{"compound": "gaseous ZnEt", "system": "name: ethylzinc", "method": "ωB97M-V//ωB97X-D3(BJ)", "change in the cation's energy on relaxing from the neutral's geometry [eV]": -0.11, "change in the anion's energy on relaxing from the neutral's geometry [eV]": -0.03}
{"compound": "gaseous La(OMe)2", "system": "name: dimethoxolanthanum", "method": "ωB97M-V//ωB97X-D3(BJ)", "change in the cation's energy on relaxing from the neutral's geometry [eV]": -0.18, "change in the anion's energy on relaxing from the neutral's geometry [eV]": 0.02}
{"compound": "gaseous Cu(OMe)", "system": "name: methoxocopper", "method": "ωB97M-V//ωB97X-D3(BJ)", "change in the cation's energy on relaxing from the neutral's geometry [eV]": -0.13, "change in the anion's energy on relaxing from the neutral's geometry [eV]": -0.04}
{"compound": "gaseous Ag(OH)", "system": "name: hydroxosilver", "method": "ωB97M-V//ωB97X-D3(BJ)", "change in the cation's energy on relaxing from the neutral's geometry [eV]": -0.24, "change in the anion's energy on relaxing from the neutral's geometry [eV]": -0.08}
{"compound": "gaseous Mo(vinyl)F5", "system": "name: pentafluoro(vinyl)molybdenum", "method": "ωB97M-V//ωB97X-D3(BJ)", "change in the cation's energy on relaxing from the neutral's geometry (the cation is rearranged) [eV]": -2.98, "change in the anion's energy on relaxing from the neutral's geometry [eV]": -0.53}
{"compound": "gaseous Ga(CH2SiMe3)Cl2", "system": "name: dichloro(trimethylsilylmethyl)gallium", "method": "ωB97M-V//ωB97X-D3(BJ)", "change in the cation's energy on relaxing from the neutral's geometry [eV]": -0.69}
{"compound": "gaseous Ru(CO)(CNMe)", "system": "name: carbonyl(methyl isocyanide)ruthenium", "method": "ωB97M-V//ωB97X-D3(BJ)", "remark": "a ground state's spin is unsure", "change in the cation's energy on relaxing from the neutral's geometry [eV]": -0.46, "change in the anion's energy on relaxing from the neutral's geometry [eV]": -0.39}
{"compound": "gaseous RhCp(CO)(PMe3)", "system": "name: carbonyl(cyclopentadienyl)(trimethylphosphine)rhodium", "method": "ωB97M-V//ωB97X-D3(BJ)", "change in the cation's energy on relaxing from the neutral's geometry [eV]": -0.40}
{"compound": "gaseous AlH2(NHtBu)", "system": "name: (tert-butylamido)dihydridoaluminium", "method": "ωB97M-V//ωB97X-D3(BJ)", "change in the cation's energy on relaxing from the neutral's geometry [eV]": -0.50}
{"compound": "gaseous BH", "system": "name: boron monohydride", "method": "ωB97M-V//ωB97X-D3(BJ)", "change in the cation's energy on relaxing from the neutral's geometry [eV]": -0.01}
{"compound": "gaseous NbCl3", "system": "name: niobium trichloride", "method": "ωB97M-V//ωB97X-D3(BJ)", "change in the cation's energy on relaxing from the neutral's geometry [eV]": -0.26, "change in the anion's energy on relaxing from the neutral's geometry [eV]": -0.34}
{"compound": "gaseous GeCl(OH)", "system": "name: chloro(hydroxo)germanium", "method": "ωB97M-V//ωB97X-D3(BJ)", "change in the cation's energy on relaxing from the neutral's geometry [eV]": -0.60, "change in the anion's energy on relaxing from the neutral's geometry [eV]": -0.26}